NbTaO₅ (space group Pmm2), v(Nb)× center, cell size N_atoms = 28 by PBEsol (remark: doubtful: the moment doesn't fit the electron count, so bands are partly filled on this k-mesh) => net spin moment of the cell 2.371 μB, largest spin moment on one atom 1.029 μB
PdLi₂O₂ (space group Immm), N(O) center, 4.17% N doping by PBE => net spin moment of the cell 1 μB, largest spin moment on one atom 0.368 μB
ordered Ge₀.₂₅Si₀.₇₅O₂ (space group Cmmm), Ag(Si) center (site 2 of 2), 1 out of 6 by mBJ (remark: doubtful: the moment doesn't fit the electron count, so bands are partly filled on this k-mesh) => net spin moment of the cell 0.500 μB, largest spin moment on one atom 0.159 μB
ZnMg₂O₃ (space group P3̄m1), Na(Mg) center, 1 out of 8 by LDA (remark: doubtful) => net spin moment of the cell 0.000 μB, largest spin moment on one atom 0.000 μB
BiTe (space group P3̄m1), Sn(Bi) center (site 3 of 3), 1 out of 18 by LDA (remark: doubtful) => net spin moment of the cell 0.000 μB, largest spin moment on one atom 0.000 μB
CdS (space group R3m), N(S) center (site 3 of 7), 4.76% N doping by PBEsol (remark: doubtful) => net spin moment of the cell 0.332 μB, largest spin moment on one atom 0.093 μB
Mg₃SeTe₂ (space group P6₃mc), In(Mg) center (next to 1 Se and 3 Te), 1 out of 18 by revPBE+D3 (remark: doubtful) => net spin moment of the cell 0.333 μB, largest spin moment on one atom 0.095 μB
InGaP2 (space group P3m1), Zn substituting for Ga (site 1 of 3), 1 in 9 by PBE (remark: doubtful) => net spin moment of the cell 0.244 μB, largest spin moment on one atom 0.016 μB
SrMgSe2 (space group R-3m), neutral Mg interstitial, under -1.5% of biaxial strain in the (0001) plane ({111} on the underlying cubic axes), 28-atom cell by LDA (remark: doubtful) => net spin moment of the cell 0.497 μB, largest spin moment on one atom 0.045 μB
ordered W₀.₅Mo₀.₅SeTe (space group P3m1), P(Se) center (next to 3 W), 12.5% P doping by r2SCAN (remark: doubtful: the moment doesn't fit the electron count, so bands are partly filled on this k-mesh) => net spin moment of the cell 0.618 μB, largest spin moment on one atom 0.085 μB
Sc2YGaN4 (space group Pmmm), neutral Sc vacancy, 32-atom cell by PBEsol (remark: doubtful: the moment doesn't fit the electron count, so bands are partly filled on this k-mesh) => net spin moment of the cell 0.887 μB, largest spin moment on one atom 0.109 μB
Al₂BiScO₆ (space group R3), v(Bi)× center, cell size N_atoms = 40 by WC (remark: doubtful) => net spin moment of the cell 0.164 μB, largest spin moment on one atom 0.007 μB
ordered W₀.₅Mo₀.₅Se₂ (space group P6̄m2), Mo(Se)× center (next to 3 W), cell size N_atoms = 24 by rVV10 => net spin moment of the cell 2 μB, largest spin moment on one atom 1.333 μB
HfTiO4 (space group Pmn21), Sc substituting for Ti, 1 in 4 by r2SCAN => net spin moment of the cell 1 μB, largest spin moment on one atom 0.142 μB
Al₂GaLi₃O₆ (space group C2/m), Li(Al)× center, cell size N_atoms = 36 by PBEsol => net spin moment of the cell 2 μB, largest spin moment on one atom 0.223 μB
ordered ZnGe₀.₅Si₀.₅N₂ (space group Pc), v(Si)× center, cell size N_atoms = 32 by PBE (remark: doubtful: the moment doesn't fit the electron count, so bands are partly filled on this k-mesh) => net spin moment of the cell 2.209 μB, largest spin moment on one atom 0.705 μB
KTlCr2F6 (space group Fm-3m), Pb substituting for Tl, 1 in 4 by RPBE => net spin moment of the cell 33 μB, largest spin moment on one atom 3.865 μB
W2S3Se (space group C2/m), Bi substituting for W (next to 4 S and 2 Se), 1 in 8 by LDA (remark: doubtful) => net spin moment of the cell 0.001 μB, largest spin moment on one atom 0.000 μB
filled skutterudite Fe₄LaSb₁₂, Si(Sb) center, 4.17% Si doping by PBE => net spin moment of the cell 2.738 μB, largest spin moment on one atom 0.480 μB
V₃Al₃N₈ (space group R3), C(N) center (next to 3 Al), 6.25% C doping by PBEsol+U => net spin moment of the cell 1 μB, largest spin moment on one atom 0.319 μB
GaAl4As3Sb2 (space group Cm), Sn substituting for Al (site 4 of 4), 1 in 12 by PBE (remark: doubtful) => net spin moment of the cell 0.094 μB, largest spin moment on one atom 0.013 μB
TiBi₂MgS₆ (space group R3), Zn(Bi) center (site 2 of 2), 1 out of 6 by LDA (remark: doubtful) => net spin moment of the cell 0.000 μB, largest spin moment on one atom 0.000 μB
α-cristobalite SiO₂ (space group P4₁2₁2), v(Si)× center, cell size N_atoms = 24 by PBEsol => net spin moment of the cell 4 μB, largest spin moment on one atom 0.730 μB
Cs4AgAu3O4 (space group Fmm2), Co substituting for Au (site 1 of 2), 1 in 9 by r²SCAN+rVV10 => net spin moment of the cell 2 μB, largest spin moment on one atom 1.724 μB